Computed values

Calculations on Zr2Fe3Si (P63/mmc) with GGA-PBEsol yield a resistivity at 300 K (a) of 45 μΩ cm and a resistivity at 300 K (c) of 25 μΩ cm.